Calculated properties

Mn-substituted polar orthorhombic Hf$_{0.5}$Zr$_{0.5}$O$_{2}$ with Mn on 9.38% of cation sites and 4.69% of the O sites vacant to compensate it, zero external stress, random alloy modelled by one Zr$_{15}$Hf$_{14}$Mn$_{3}$O$_{61}$ SQS by r2SCAN+rVV10 -> mean q$_{B}$(Mn) 1.52 e, mean q$_{B}$(Hf) 2.71 e, mean q$_{B}$(Zr) 2.69 e, mean q$_{B}$(O) -1.36 e